First-principles data

Crystal & Symmetry & Case & Functional & Remark & Result \\
\hline
α-quartz silica & - & P replacing Si next to N replacing O (PSi–NO), most stable configuration of each charge state & hybrid DFT (HSE06) & not checked against measurements & ΔV$_{rel}$ (q = +1, E$_{F}$ = E$_{V}$) -10.1 Å^3; relaxation volume of the defect with charge +1, electron chemical potential at the CBM 6.8 Å^3 \\
monoclinic hafnium oxide & P2$_{1}$/c & N replacing O next to C replacing O (NO–CO), most stable configuration of each charge state & DD-r²SCAN & not checked against measurements & ΔV$_{rel}$ (q = +1, E$_{F}$ = E$_{V}$) 1.3 Å^3; relaxation volume of the defect with charge +1, electron chemical potential at the CBM 2.6 Å^3; rate of change of the formation energy with equibiaxial tensile strain in (001), charge +1, Fermi level at the top of the valence band 50 meV/%; first derivative of the defect formation energy with respect to tensile strain, [100] uniaxial stress, q = +1, Fermi level pinned at the top of the valence band -12 meV/% \\
trimolybdenum silicide & Pm$\bar{3}$n & bound O–vacancy pair, with the vacancy on the Si site,, O coordinated to 4 Mo, one Mo atom shifted from its own site onto the Si sublattice & DFT (r2SCAN) & rough, from a coarse k-mesh & relaxation volume 3.5 Å^3 \\
copper & - & Nb-vacancy complex (VCu–NbCu), in the most stable geometry along its diffusion pathway & RPBE & a rival form or path lies close; the same calculation in PBEsol missed its lab check & relaxation volume 2.4 Å^3 \\
HZO & Pc & N replacing O next to Al replacing Zr (NO–AlZr), ordered alloy, lowest-energy configuration for each charge state & DFT (r2SCAN) & not checked against measurements & ΔV$_{rel}$ (q = +3, E$_{F}$ = E$_{V}$) 1.5 Å^3; relaxation volume of the defect with charge +3, electron chemical potential at the CBM 7.7 Å^3 \\
sinoite (disilicon dinitride oxide) & - & Na in an interstitial position (Na$_\text{i}$), in the most stable geometry along its diffusion pathway & DFT (PBEsol) & not checked against measurements & ΔV$_{rel}$ (q = +1, E$_{F}$ = E$_{V}$) -0.6 Å^3; relaxation volume of the defect with charge +1, electron chemical potential at the CBM 9.8 Å^3 \\
alpha-Al2O3 & R-3c & Au on Al's site, in its lowest form at each charge & DFT (r2SCAN) & not checked against measurements & ΔV$_{rel}$ (q = -1, E$_{F}$ = E$_{V}$) 13.8 Å^3; relaxation volume of the defect with charge -1, electron chemical potential at the CBM 5.8 Å^3 \\
θ-CuAl2 & I4/mcm & Al on Cu's site & DFT (r2SCAN) & not checked against measurements & relaxation volume 7.7 Å^3; rate of change of formation energy with (001) in-plane biaxial tensile strain -59 meV/%; strain derivative of the defect formation energy under uniaxial tension along [100] -19 meV/% \\
zirconium silicate & I4$_{1}$/amd & O monovacancy (VO), most stable configuration of each charge state & hybrid DFT (HSE06) & not checked against measurements & ΔV$_{rel}$ (q = -1, E$_{F}$ = E$_{V}$) 0.3 Å^3; relaxation volume of the defect with charge -1, electron chemical potential at the CBM -4.1 Å^3 \\
carbon & Fd$\bar{3}$m & NV center (VC–NC), in the most stable geometry along its diffusion pathway & hybrid DFT (HSE06) & the same calculation in r2SCAN missed its lab check & V$_{rel}$ (q = 0) 0.1 Å^3 \\
4H-silicon carbide & - & F replacing C (FC), most stable configuration of each charge state & DD-r²SCAN & not checked against measurements & ΔV$_{rel}$ (q = +3, E$_{F}$ = E$_{V}$) 4.7 Å^3; relaxation volume of the defect with charge +3, electron chemical potential at the CBM 6.1 Å^3; rate of change of the formation energy with equibiaxial tensile strain in (001), charge +3, Fermi level at the top of the valence band -226 meV/%; minimum ∂E$_{form}$/∂ε over orientations, uniaxial tension along [100] with lateral relaxation, charge state +3, Fermi level at E$_{v}$ -104 meV/%; maximum strain derivative of the defect formation energy over orientations, uniaxial tension along [100], charge state +3, Fermi level at the VBM -83 meV/% \\
zinc-blende SiGe & F-43m & Pt on Si's site, an ordered alloy, in its lowest form at each charge & DFT (r2SCAN) & not checked against measurements & ΔV$_{rel}$ (q = +1, E$_{F}$ = E$_{V}$) 1.7 Å^3; relaxation volume of the defect with charge +1, electron chemical potential at the CBM -1.1 Å^3; minimum dE_f/dε over defect orientations for biaxial tensile strain in the (001) plane, q = +1, E$_{F}$ at the VBM -50 meV/%; maximum dE_f/dε over defect orientations for biaxial tensile strain in the (001) plane, q = +1, E$_{F}$ at the VBM 8 meV/%; minimum ∂E$_{form}$/∂ε over orientations, uniaxial tension along [110] with lateral relaxation, charge state +1, Fermi level at E$_{v}$ -67 meV/%; maximum strain derivative of the defect formation energy over orientations, uniaxial tension along [110], charge state +1, Fermi level at the VBM 19 meV/% \\
silicon & - & Ta in an interstitial position (Ta$_\text{i}$), most stable configuration of each charge state & DFT (r2SCAN) & - & ΔV$_{rel}$ (q = +2, E$_{F}$ = E$_{V}$) 11.2 Å^3; relaxation volume of the defect with charge +2, electron chemical potential at the CBM 5.6 Å^3; rate of change of the formation energy with equibiaxial tensile strain in (001), charge +2, Fermi level at the top of the valence band -86 meV/%; first derivative of the defect formation energy with respect to tensile strain, [110] uniaxial stress, q = +2, Fermi level pinned at the top of the valence band -40 meV/% \\
iridium & Fm$\bar{3}$m & Cl in an interstitial position (Cl$_\text{i}$) & DFT (r2SCAN) & - & ΔV$_{rel}$, 216-site supercell 23.3 Å^3; separation between the defect atom and its nearest Ir neighbour 2.07 Å; Bader charge of the Cl defect atom -0.34 e \\
CsCl-type ruthenium aluminide & - & Mg replacing Ru (MgRu) & DFT (PBEsol) & not checked against measurements & relaxation volume 5.8 Å^3; rate of change of formation energy with (001) in-plane biaxial tensile strain -83 meV/%; strain derivative of the defect formation energy under uniaxial tension along [100] -28 meV/% \\
β-Si3N4 & P63/m & Ti on Si's site, in its lowest form at each charge & hybrid DFT (HSE06) & not checked against measurements & ΔV$_{rel}$ (q = -1, E$_{F}$ = E$_{V}$) 9.8 Å^3; relaxation volume of the defect with charge -1, electron chemical potential at the CBM 7.5 Å^3 \\
θ-tantalum nitride & - & C in an interstitial position (C$_\text{i}$), in the most stable geometry along its diffusion pathway & DFT (PBEsol) & a rival form or path lies close; a doubtful electronic state; not checked against measurements & relaxation volume 12.4 Å^3 \\
wurtzite AlN & P63mc & B on Al's site next to interstitial H, in its lowest form at each charge & DD-r²SCAN & not checked against measurements & ΔV$_{rel}$ (q = -1, E$_{F}$ = E$_{V}$) -1.7 Å^3; relaxation volume of the defect with charge -1, electron chemical potential at the CBM -8.7 Å^3; rate of change of the formation energy with equibiaxial tensile strain in (001), charge -1, Fermi level at the top of the valence band -94 meV/%; minimum ∂E$_{form}$/∂ε over orientations, uniaxial tension along [100] with lateral relaxation, charge state -1, Fermi level at E$_{v}$ -67 meV/%; maximum strain derivative of the defect formation energy over orientations, uniaxial tension along [100], charge state -1, Fermi level at the VBM 34 meV/% \\
gallium arsenide & F$\bar{4}$3m & phosphorus replacing arsenic at the intrinsic stacking fault on the (111) plane, q = 0 & r²SCAN (VASP) & - & ΔV$_{rel}$ at a site remote from the fault plane -4.9 Å^3 \\
IGZO & P2/m & Zn on the Ga site next to Si replacing Ga (ZnGa–SiGa), cation-ordered structure, lowest-energy configuration for each charge state & HSEsol & not checked against measurements & ΔV$_{rel}$ (q = +1, E$_{F}$ = E$_{V}$) 2.1 Å^3; relaxation volume of the defect with charge +1, electron chemical potential at the CBM 5.7 Å^3 \\
Ta & Im-3m & Ag on Ta's site & DFT (PBEsol) & this method missed its lab check & relaxation volume -1.1 Å^3; rate of change of formation energy with (110) in-plane biaxial tensile strain 14 meV/%; strain derivative of the defect formation energy under uniaxial tension along [100] 4 meV/% \\
indium antimonide & F$\bar{4}$3m & aluminum replacing indium at the intrinsic stacking fault on the (111) plane, q = 0 & r²SCAN (VASP) & - & ΔV$_{rel}$ at a site remote from the fault plane -13.8 Å^3 \\
TiAlN$_{2}$ & I4$_{1}$/amd & bound H–vacancy pair, with the vacancy on the Ti site,, 1 N adjacent to H, one Al atom relocated from its regular position to one of the Ti sites & DFT (r2SCAN) & rough, from a coarse k-mesh & relaxation volume -2.6 Å^3 \\
fluorite-type cobalt disilicide & - & S replacing Co (SCo) & DFT (PBEsol) & not checked against measurements & relaxation volume 8.8 Å^3; rate of change of formation energy with (001) in-plane biaxial tensile strain -83 meV/%; strain derivative of the defect formation energy under uniaxial tension along [100] -26 meV/% \\
tungsten & - & Ru at a substitutional site (RuW) & DFT (PBEsol) & this method missed its lab check & relaxation volume -1.9 Å^3; rate of change of formation energy with (110) in-plane biaxial tensile strain 45 meV/%; strain derivative of the defect formation energy under uniaxial tension along [100] 17 meV/% \\
rock-salt titanium carbide & Fm$\bar{3}$m & F in an interstitial position (F$_\text{i}$), in the most stable geometry along its diffusion pathway & RPBE & a rival form or path lies close; not checked against measurements & relaxation volume 11.7 Å^3 \\
magnesium oxide & - & O monovacancy next to Na replacing Mg (VO–NaMg), most stable configuration of each charge state & DD-r²SCAN & not checked against measurements & V$_{rel}$ (q = 0) 5.8 Å^3 \\
Al$_{2}$Ca & Fd$\bar{3}$m & Ca on the Al site (CaAl) & DFT (r2SCAN) & - & ΔV$_{rel}$, 96-site supercell 23.4 Å^3; Bader charge of the Ca antisite atom 1.06 e \\
palladium monosilicide & Pnma & substitutional N (N_Si) in the off-centre configuration & DFT (r2SCAN) & - & ΔV$_{rel}$, 192-site supercell 0.4 Å^3; separation between the defect atom and its nearest Si neighbour 1.74 Å; displacement of the N defect atom from its site center 1.06 Å; Bader charge of the N defect atom -1.93 e \\
scandium trialuminide & Pm$\bar{3}$m & substitutional Nb solute on the Sc site at a coherent (111) twin boundary, reflection twin & r²SCAN (VASP) & - & ΔV$_{rel}$ at a site remote from the fault plane -7.0 Å^3 \\
niobium & Im$\bar{3}$m & Si at a substitutional site (SiNb) & DFT (r2SCAN) & - & ΔV$_{rel}$, 216-site supercell -5.9 Å^3; separation between the defect atom and its nearest Nb neighbour 2.84 Å; Bader charge of the Si defect atom -1.20 e \\
dititanium nitride & P4$_{2}$/mnm & interstitial F (F$_\text{i}$) diffusion, rate-limiting transition state for 3D diffusion, F with 4 Ti and 3 N neighbors & DFT (r2SCAN) & rough, from a coarse k-mesh & relaxation volume 10.1 Å^3 \\